DFT results

We ran PBEsol+DMFT on gamma-TiAl (space group P4/mmm) and found that its largest long-lived d-shell local moment in the paramagnetic state is 0.307 μ_B, its largest equal-time local magnetic moment of any d shell is 1.659 μ_B and its ratio of the quasiparticle effective mass to the band mass is 1.312.